{"compound": "NaMnGe2O6", "space_group": "C2/c", "method": "r²SCAN+U", "ΔEf [eV atom⁻¹]": -1.99}
{"compound": "monoclinic CsRuNb₂S₃", "space_group": "No. 6", "method": "r²SCAN+rVV10", "ΔEf [eV atom⁻¹]": -1.06}
{"compound": "monoclinic mercurous sulfate", "space_group": "No. 13", "method": "HSE06", "computed min. direct gap [eV]": 4.02}
{"compound": "orthorhombic U₂NSe₂", "space_group": "No. 62", "method": "r²SCAN+rVV10", "computed E_gap [eV]": 0.00}